Calculated properties

Calculations on CsZnSb (#216) with PET-OMat-S (machine-learned potential) yield a ΔHf of 0.08 eV/atom.

With r²SCAN, we obtain for Sc2Se2O6ClF (#6) a ΔHf of -2.22 eV/atom.